Compound, System, Method, Remark, Shortest bond length Mo-O [Å], Longest bond length Mo-O [Å], Shortest bond length Mo-Mo [Å], Longest bond length Mo-Mo [Å], Bond length Mo-Br (to the adsorbate) [Å]
"O-covered Mo(110) (0.50 ML, threefold sites, 2×1)", "surface Mo atom (bonded to 2 O and 10 Mo, and to Br of the adsorbate; 1.2 Å below the adsorbate-free surface's top heavy atom; one of 2 alike) beside intact adsorbed HfBr4, coverage 0.89 per nm²", r2SCAN+rVV10, "partly dissociated, with a bond stretched by over 18%", 2.07, 2.17, 2.56, 3.26, 2.91